First-principles data

Gd2MnNi2 (No. 71) | r2SCAN meta-GGA | electronic density of states near the Fermi level (within about 0.2 eV): 0.816 states/eV per atom | spin polarisation in the vicinity of the Fermi level: 28.63 % | G_VRH: 19.44 GPa | VRH-averaged elastic modulus E: 53.94 GPa | maximum local spin moment: 7.404 μ_B | Voigt-Reuss-Hill Poisson ratio ν_VRH: 0.387
CuPt (No. 129) | DFT (PBEsol) | min. optical phonon freq. at Γ (imag. as negative): 91.17 cm-1
AlLaSSe (No. 6) | HISS | min. optical phonon freq. at Γ (imag. as negative): 125.5 cm-1
CrIr5 (No. 65) | HSEsol | calculated energy band gap: 0.00 eV
CoPd3 (P4/mmm), +1% biaxial strain in the (001) plane | CHGNet 0.3.0 (machine-learned potential) | average volume per atom: 14.4 A^3/atom
PdCo8 (I4/mmm) | EAM (force field) | min. optical phonon freq. at Γ (imag. as negative): 140.8 cm-1
Ti2VAu (P4/mmm) | r2SCAN meta-GGA | enthalpy of formation: -0.27 eV per atom
AgF6Ti (No. 2) | r2SCAN meta-GGA | longest Ti–neighbour distance in the first coordination sphere: 1.901 Å
CdMgSSe (No. 25) | DFT (PBEsol) | total (electronic + ionic) dielectric constant: 8.4
As4BaNa4Sr3 (No. 215) | r2SCAN meta-GGA | electron effective mass: 0.21 mₑ
NiPZr2 (No. 38) | r2SCAN+rVV10 | electronic density of states near the Fermi level (within about 0.2 eV): 0.719 states/eV per atom | ⟨vF⟩: 2.927 10⁵ m/s | intraband plasma frequency ωp (isotropic average): 3.239 eV | (ρλ)_avg over directions: 15.08 10⁻¹⁶ Ω m²
CSc3Si (No. 221) | SevenNet-l3i5 (machine-learned potential) | min. optical phonon freq. at Γ (imag. as negative): 116.0 cm-1
Br6Rb3Sc (No. 148) | DFT (PBEsol) | average volume per atom: 37.6 A^3/atom
ZnGeP2 (P-4m2), +3% biaxial strain in the (001) plane | r2SCAN meta-GGA | strain energy per atom: 14.93 meV/atom | mean in-plane stress (negative in compression): 3.880 GPa
AuInNi2 (No. 123) | r2SCAN-L | electronic density of states near the Fermi level (within about 0.2 eV): 0.330 states/eV per atom
Cs2H4Mg (No. 139), (100) plane strained biaxially by -1.2% | HSE06 hybrid DFT | calculated energy band gap: 4.01 eV